Computed values

AlHfTi [P-3m1] by r2SCAN → mean atomic volume 18 Å³ per atom